Calculated properties

Ag diffusion along the Σ = 5 symmetrical [001] tilt boundary on the (310) plane in body-centred cubic Mo was studied in PBEsol (remark: the same calculation in r2SCAN missed its lab check), where its energy barrier for Ag interstitial or interstitialcy migration along [001] equals 0.66 eV and its energy barrier for Ag interstitial or interstitialcy migration along [1$\bar{3}$0] equals 0.83 eV.